Relaxed structures from a DFT study of Fe on B's site at the As core of the 30° Shockley partial in BAs (F-43m)

They can include metastable forms and reference structures, such as a clean host or a free molecule. Learned potentials proposed many of the starting structures, and made any amorphous part.

The defect in the dipole's cell (As288B287Fe, charge -1, net moment 2 μB), relaxed in r2SCAN:
576
Lattice="18.0959 -16.6167 0.8433 17.1672 16.6167 -0.6945 0 0 13.5337" pbc="T T T"
As 10.551 7.945 -0.279
B 12.527 8.633 -0.176
B 24.256 8.636 -0.202
As 12.545 10.717 -0.151
B 14.553 3.088 -0.077
As 14.518 5.166 -0.127
As 20.397 5.176 -0.094
B 16.476 5.858 -0.098
B 22.335 5.874 -0.135
As 16.461 7.931 -0.107
As 22.316 7.935 -0.141
B 18.416 8.62 -0.098
As 18.422 10.691 -0.071
B 14.522 11.396 -0.084
B 20.372 11.378 -0.084
As 18.508 2.411 -0.027
B 20.443 3.108 -0.049
As 20.394 13.449 -0.023
As 14.57 13.472 -0.013
B 16.544 14.165 0.015
B 12.784 0.296 0.079
B 18.597 0.339 0.062
B 22.657 -2.406 0.219
As 10.914 -0.514 0.22
B 10.969 -2.547 0.313
B 9.048 -5.304 0.42
As 9.049 -3.285 0.435
As 26.688 -3.016 0.418
As 7.088 -5.94 0.513
B 26.683 -5.129 0.465
B 5.162 -2.476 0.636
B 28.708 -2.374 0.774
As 5.164 -0.373 0.802
B 3.297 0.351 0.863
As 34.768 -0.357 0.981
B 32.853 0.351 1.023
As 3.533 2.433 1.015
B 5.541 3.112 1.082
As 28.854 -0.295 1.158
As 5.59 5.19 1.154
B 29.114 3.185 1.299
As 29.139 5.233 1.328
B 7.575 5.859 1.305
B 25.251 5.912 1.449
B 9.565 8.66 1.379
As 9.642 2.322 1.451
As 27.181 2.523 1.489
B 11.594 3.07 1.536
As 11.556 5.154 1.475
As 23.321 5.193 1.543
B 13.522 5.856 1.545
As 13.513 7.937 1.532
As 25.239 7.958 1.459
As 15.567 2.403 1.645
As 21.435 2.421 1.642
B 17.514 3.099 1.65
B 23.36 3.128 1.583
As 17.466 5.169 1.604
B 19.414 5.861 1.598
As 19.394 7.928 1.59
B 15.479 8.624 1.58
B 21.34 8.617 1.564
As 15.491 10.701 1.609
As 21.338 10.678 1.587
B 17.454 11.389 1.632
B 21.535 0.35 1.724
As 17.492 13.463 1.697
B 19.447 14.159 1.695
B 17.747 -13.476 1.849
As 8.054 -0.587 1.829
As 13.76 -0.371 1.795
As 19.605 -0.35 1.755
As 25.4 -0.293 1.751
B 9.893 0.261 1.84
B 15.687 0.332 1.767
As 15.79 -14.175 1.858
As 17.797 -11.404 1.909
B 19.76 -10.714 1.924
As 19.78 -8.639 1.948
B 15.868 -7.948 1.948
As 15.855 -5.881 1.935
B 17.801 -5.187 1.921
As 17.757 -3.117 1.87
B 13.846 -2.446 1.891
B 19.701 -2.421 1.866
B 13.915 -10.701 1.962
As 13.922 -8.641 1.982
B 21.744 -7.949 1.987
As 21.739 -5.871 1.969
B 11.96 -5.242 2.015
B 23.701 -5.17 2.029
As 11.932 -3.192 1.983
As 23.669 -3.091 1.96
B 25.621 -2.356 2.018
As 25.692 -8.659 2.129
B 10.024 -7.985 2.088
As 10.018 -5.938 2.101
B 8.064 -2.592 2.131
As 27.677 -5.855 2.201
B 6.113 -5.26 2.23
B 27.168 0.571 2.175
As 6.122 -3.21 2.275
B 29.664 -5.194 2.373
As 29.705 -3.114 2.45
B 31.708 -2.442 2.53
As 2.354 -0.362 2.53
B 6.306 0.308 2.455
B 0.445 0.348 2.568
As 31.902 -0.356 2.701
B 30.026 0.349 2.779
As 6.544 2.38 2.766
As 30.079 2.452 2.931
As 8.575 5.129 3.034
B 28.169 5.92 3.043
B 8.576 3.013 3.053
B 26.208 3.287 3.142
As 26.207 5.29 3.137
B 10.551 5.847 3.132
As 10.551 7.947 3.105
B 22.343 5.873 3.247
As 22.321 7.934 3.242
B 12.526 8.634 3.209
B 24.266 8.625 3.182
As 12.542 10.72 3.236
As 12.615 2.39 3.281
As 24.326 2.459 3.278
B 14.569 3.095 3.313
B 20.451 3.107 3.331
As 14.521 5.169 3.258
As 20.402 5.175 3.288
B 16.478 5.86 3.286
As 16.462 7.933 3.276
B 18.418 8.623 3.285
As 18.426 10.695 3.311
B 14.518 11.397 3.304
B 20.38 11.383 3.297
B 18.623 0.34 3.44
B 24.364 0.369 3.388
As 18.515 2.411 3.354
As 14.561 13.473 3.378
As 20.412 13.456 3.355
B 16.534 14.165 3.407
As 18.695 -14.178 3.532
As 16.693 -0.355 3.459
As 22.481 -0.335 3.454
B 12.744 0.32 3.471
B 14.847 -13.467 3.578
B 20.67 -13.477 3.555
As 14.881 -11.4 3.633
As 20.73 -11.404 3.618
B 16.83 -10.709 3.611
As 16.844 -8.639 3.634
B 18.798 -7.948 3.635
As 18.788 -5.877 3.621
B 14.876 -5.197 3.63
B 20.741 -5.185 3.64
As 14.837 -3.128 3.581
As 20.699 -3.113 3.583
B 16.771 -2.427 3.551
B 22.644 -2.405 3.605
As 10.811 -0.409 3.566
B 22.707 -10.722 3.675
As 22.732 -8.638 3.695
B 12.951 -7.964 3.692
As 12.941 -5.91 3.686
B 10.932 -2.477 3.66
As 11.006 -8.654 3.755
B 24.705 -7.948 3.786
As 24.712 -5.852 3.755
B 9.033 -5.251 3.812
B 26.689 -5.136 3.845
As 9.018 -3.19 3.821
As 26.703 -3.03 3.795
As 7.09 -5.937 3.897
B 5.199 -2.479 4.011
B 27.229 0.566 3.999
B 28.735 -2.392 4.136
As 5.318 -0.39 4.135
B 3.395 0.34 4.205
As 34.737 -0.357 4.396
As 28.985 -0.319 4.418
B 32.819 0.35 4.441
As 3.553 2.428 4.387
B 5.554 3.106 4.453
As 5.596 5.188 4.529
As 27.213 2.514 4.72
B 29.133 3.193 4.65
As 29.146 5.237 4.703
B 7.582 5.853 4.68
B 9.565 8.663 4.762
As 9.62 2.348 4.859
B 11.595 3.077 4.925
As 11.556 5.161 4.861
As 23.32 5.196 4.936
B 13.525 5.859 4.929
B 25.251 5.916 4.862
As 13.515 7.938 4.915
As 25.241 7.962 4.863
B 21.342 8.619 4.946
As 25.525 -0.278 5.01
As 15.582 2.409 5.027
As 21.432 2.422 5.034
B 17.524 3.103 5.032
B 23.355 3.131 4.974
As 17.471 5.173 4.986
B 19.418 5.864 4.979
As 19.396 7.931 4.972
B 15.482 8.625 4.963
As 15.496 10.7 4.991
As 21.34 10.68 4.971
B 17.459 11.39 5.013
B 15.7 0.338 5.129
B 21.522 0.35 5.132
As 17.502 13.464 5.076
B 19.461 14.161 5.071
B 17.74 -13.474 5.24
As 13.777 -0.364 5.152
As 19.602 -0.35 5.155
B 9.802 0.293 5.237
As 15.781 -14.175 5.251
As 17.794 -11.403 5.295
B 13.92 -10.702 5.344
B 19.756 -10.71 5.309
As 19.779 -8.635 5.332
B 15.87 -7.949 5.332
As 15.858 -5.882 5.32
B 17.802 -5.188 5.305
As 11.926 -3.153 5.337
As 17.76 -3.118 5.255
As 23.681 -3.077 5.337
B 13.851 -2.438 5.263
B 19.701 -2.422 5.252
As 13.927 -8.645 5.367
B 21.744 -7.944 5.37
As 21.742 -5.865 5.352
B 11.956 -5.22 5.379
B 23.706 -5.16 5.408
B 25.646 -2.343 5.381
As 25.693 -8.66 5.508
B 10.027 -7.985 5.464
As 10.023 -5.939 5.467
As 27.674 -5.852 5.587
B 6.115 -5.259 5.616
B 8.047 -2.565 5.57
As 6.118 -3.209 5.67
B 29.657 -5.188 5.762
As 29.692 -3.103 5.846
B 31.688 -2.434 5.922
As 8.04 -0.557 5.921
As 2.407 -0.361 5.883
B 0.491 0.348 5.929
B 6.232 0.333 5.872
As 31.8 -0.343 6.117
B 29.853 0.383 6.203
As 6.526 2.399 6.16
As 30.03 2.464 6.322
As 8.57 5.148 6.42
B 28.175 5.91 6.425
B 8.57 3.039 6.452
B 26.269 3.118 6.514
As 26.242 5.201 6.514
B 10.552 5.856 6.516
As 10.553 7.953 6.487
As 14.53 5.177 6.642
B 22.338 5.878 6.632
As 22.32 7.939 6.626
B 12.529 8.636 6.59
B 24.26 8.641 6.565
As 12.546 10.72 6.616
B 24.514 0.382 6.738
As 12.635 2.404 6.66
As 18.515 2.413 6.738
As 24.349 2.442 6.654
B 14.584 3.105 6.694
B 20.447 3.111 6.716
As 20.4 5.179 6.673
B 16.485 5.866 6.669
As 16.466 7.937 6.66
B 18.422 8.625 6.669
As 18.427 10.696 6.696
B 14.523 11.398 6.682
B 20.38 11.384 6.681
As 20.406 13.456 6.741
As 16.691 -0.353 6.835
As 22.562 -0.336 6.816
B 12.817 0.333 6.824
B 18.611 0.341 6.821
As 14.57 13.473 6.753
B 16.545 14.166 6.782
As 18.708 -14.177 6.909
B 20.68 -13.478 6.93
B 16.769 -2.426 6.931
As 10.918 -0.38 6.891
B 14.824 -13.473 6.967
As 14.872 -11.404 7.019
As 20.734 -11.404 6.996
B 16.826 -10.711 6.997
As 16.844 -8.64 7.019
B 18.798 -7.947 7.02
As 18.79 -5.875 7.005
B 14.873 -5.195 7.01
B 20.745 -5.181 7.024
As 14.835 -3.127 6.96
As 20.706 -3.108 6.965
B 10.95 -2.47 7.031
B 22.658 -2.405 6.986
B 22.709 -10.722 7.053
As 11.001 -8.651 7.14
As 22.732 -8.637 7.075
B 12.947 -7.96 7.069
As 12.934 -5.899 7.061
As 24.708 -5.845 7.134
B 24.703 -7.938 7.161
B 9.057 -5.297 7.185
B 26.682 -5.126 7.23
As 9.059 -3.274 7.189
As 26.688 -3.014 7.184
As 7.094 -5.932 7.28
B 5.181 -2.47 7.396
B 28.707 -2.373 7.541
As 5.238 -0.367 7.537
B 3.347 0.352 7.61
As 34.768 -0.356 7.749
B 32.854 0.351 7.792
As 3.542 2.438 7.775
B 5.543 3.118 7.844
As 28.852 -0.295 7.925
As 5.591 5.2 7.913
B 7.57 5.894 8.05
B 29.113 3.185 8.067
As 29.139 5.233 8.096
B 9.565 8.67 8.142
As 9.649 2.385 8.226
As 11.567 5.177 8.242
B 25.253 5.916 8.216
As 25.242 7.965 8.227
As 27.18 2.523 8.257
B 11.615 3.1 8.302
As 23.323 5.196 8.311
B 13.533 5.87 8.312
As 13.519 7.947 8.299
B 15.484 8.631 8.347
B 21.346 8.625 8.33
As 15.586 2.413 8.412
As 21.436 2.422 8.41
B 17.526 3.107 8.417
B 23.361 3.13 8.35
As 17.474 5.177 8.371
B 19.42 5.867 8.365
As 19.399 7.935 8.356
As 15.495 10.706 8.376
As 21.346 10.688 8.354
B 17.459 11.393 8.398
As 8.126 -0.546 8.545
As 13.811 -0.359 8.528
As 19.607 -0.349 8.522
As 25.399 -0.293 8.519
B 9.944 0.33 8.535
B 15.72 0.341 8.507
B 21.537 0.351 8.492
As 17.499 13.467 8.462
B 19.457 14.162 8.458
As 15.79 -14.175 8.626
B 17.747 -13.475 8.616
As 17.759 -3.116 8.636
B 13.857 -2.434 8.646
B 19.702 -2.421 8.632
As 17.797 -11.404 8.676
B 13.915 -10.701 8.73
B 19.76 -10.713 8.691
As 13.923 -8.64 8.748
As 19.78 -8.638 8.715
B 15.869 -7.947 8.715
As 15.856 -5.88 8.702
As 21.739 -5.87 8.736
B 17.802 -5.186 8.687
As 11.931 -3.151 8.72
As 23.668 -3.09 8.728
B 21.744 -7.948 8.754
B 11.958 -5.217 8.759
B 23.701 -5.169 8.795
B 25.621 -2.356 8.785
As 25.688 -8.638 8.881
B 10.025 -7.972 8.857
As 10.02 -5.92 8.87
B 8.082 -2.552 8.874
B 27.167 0.571 8.943
As 27.678 -5.849 8.966
B 6.124 -5.246 8.996
As 6.139 -3.192 9.04
B 29.665 -5.191 9.139
As 29.706 -3.111 9.217
B 6.366 0.328 9.209
B 31.709 -2.44 9.296
As 2.382 -0.36 9.283
B 0.463 0.348 9.325
As 31.901 -0.355 9.468
B 30.026 0.349 9.546
As 6.549 2.408 9.524
As 30.08 2.453 9.698
B 8.548 3.133 9.772
As 8.561 5.2 9.766
B 28.169 5.924 9.809
B 26.208 3.288 9.909
As 26.208 5.292 9.904
B 10.553 5.87 9.893
As 10.556 7.962 9.87
B 24.27 8.636 9.948
As 12.634 2.408 10.039
As 24.326 2.459 10.046
As 14.53 5.18 10.026
B 22.345 5.877 10.015
As 16.467 7.939 10.043
As 22.324 7.94 10.009
B 12.53 8.643 9.976
As 12.545 10.726 10.003
As 18.516 2.413 10.123
B 14.581 3.109 10.077
B 20.452 3.109 10.1
As 20.404 5.178 10.056
B 16.485 5.868 10.053
B 18.422 8.627 10.052
As 18.429 10.698 10.078
B 14.521 11.401 10.07
B 20.383 11.387 10.063
As 14.565 13.476 10.144
As 20.419 13.46 10.121
As 10.956 -0.367 10.208
As 16.69 -0.353 10.225
As 22.479 -0.335 10.223
B 12.839 0.338 10.178
B 18.62 0.342 10.208
B 24.362 0.369 10.157
B 16.538 14.167 10.171
As 18.699 -14.177 10.295
B 14.847 -13.466 10.345
B 20.674 -13.478 10.319
As 14.836 -3.125 10.345
B 16.77 -2.425 10.315
As 14.881 -11.398 10.4
As 20.732 -11.405 10.383
B 16.831 -10.708 10.379
B 22.708 -10.721 10.44
As 16.844 -8.638 10.401
B 18.798 -7.947 10.403
As 12.937 -5.894 10.442
As 18.787 -5.876 10.389
B 14.875 -5.193 10.393
B 20.741 -5.185 10.408
As 20.698 -3.113 10.351
B 10.959 -2.444 10.406
B 22.643 -2.405 10.373
As 11.006 -8.648 10.521
As 22.732 -8.638 10.461
B 12.948 -7.953 10.452
As 24.712 -5.85 10.522
B 24.705 -7.945 10.551
B 9.034 -5.207 10.578
B 26.689 -5.135 10.612
As 9.026 -3.124 10.596
As 26.703 -3.03 10.562
As 7.096 -5.92 10.665
B 5.207 -2.476 10.778
B 27.228 0.566 10.766
B 28.736 -2.391 10.903
As 5.342 -0.389 10.901
B 3.412 0.34 10.962
As 3.556 2.428 11.15
As 34.745 -0.356 11.155
As 28.985 -0.318 11.185
B 32.825 0.35 11.203
B 5.552 3.106 11.221
As 5.597 5.189 11.295
B 29.133 3.194 11.416
B 7.58 5.862 11.446
As 9.544 2.493 11.487
As 27.213 2.515 11.487
As 29.145 5.238 11.468
B 9.565 8.664 11.531
As 11.561 5.172 11.622
B 25.25 5.918 11.628
As 25.24 7.965 11.629
B 11.572 3.092 11.662
B 23.354 3.131 11.741
As 23.319 5.197 11.703
B 13.528 5.868 11.695
B 19.415 5.862 11.747
As 13.518 7.944 11.682
As 19.394 7.929 11.739
B 15.483 8.629 11.73
B 21.339 8.617 11.713
As 21.336 10.678 11.739
As 25.525 -0.279 11.778
As 15.574 2.407 11.796
As 21.431 2.422 11.802
B 17.518 3.101 11.801
As 17.469 5.172 11.754
As 15.497 10.702 11.758
B 17.46 11.391 11.78
As 17.502 13.464 11.842
B 19.461 14.161 11.837
As 13.768 -0.367 11.924
As 19.593 -0.35 11.926
B 15.691 0.335 11.901
B 21.516 0.349 11.901
As 15.783 -14.175 12.017
B 17.743 -13.475 12.005
As 17.755 -3.116 12.023
B 13.851 -2.439 12.029
B 19.697 -2.421 12.02
Fe 9.765 0.305 11.977
As 17.796 -11.403 12.061
B 13.919 -10.697 12.109
B 19.759 -10.711 12.076
As 13.924 -8.637 12.131
As 19.78 -8.636 12.099
B 15.869 -7.946 12.098
B 21.746 -7.946 12.138
As 15.854 -5.879 12.087
As 21.743 -5.866 12.119
B 11.955 -5.214 12.14
B 17.8 -5.186 12.072
As 11.926 -3.15 12.103
As 23.682 -3.079 12.106
B 25.646 -2.343 12.149
B 10.025 -7.975 12.227
As 10.019 -5.925 12.23
B 23.708 -5.163 12.178
As 25.692 -8.656 12.278
As 27.675 -5.851 12.355
B 6.108 -5.261 12.384
As 6.11 -3.213 12.444
B 8.026 -2.54 12.371
B 29.658 -5.187 12.529
As 29.693 -3.102 12.613
As 2.406 -0.361 12.646
B 31.69 -2.434 12.688
B 0.49 0.348 12.689
B 6.139 0.323 12.694
As 7.917 -0.541 12.855
As 31.804 -0.342 12.881
As 6.504 2.387 12.931
B 29.855 0.383 12.968
As 30.031 2.465 13.088
B 8.549 3.024 13.188
As 8.562 5.138 13.193
B 28.175 5.91 13.19
B 26.269 3.118 13.28
As 26.242 5.201 13.28
B 10.547 5.845 13.282
As 12.593 2.373 13.417
As 24.349 2.442 13.421
B 24.514 0.382 13.505
As 16.669 -0.356 13.616
As 22.561 -0.336 13.583
As 18.709 -14.178 13.674
B 14.824 -13.472 13.732
B 20.682 -13.481 13.697
As 14.827 -3.126 13.731
As 20.704 -3.108 13.732
B 16.762 -2.427 13.702
As 14.872 -11.402 13.784
As 20.736 -11.407 13.763
B 16.827 -10.711 13.763
B 22.712 -10.726 13.823
As 16.843 -8.639 13.785
As 22.734 -8.641 13.844
B 12.945 -7.958 13.836
B 18.798 -7.948 13.786
As 12.931 -5.897 13.83
As 18.789 -5.875 13.772
B 14.87 -5.195 13.779
B 20.744 -5.182 13.791
As 10.999 -8.65 13.902
B 24.706 -7.948 13.937
As 24.71 -5.851 13.906
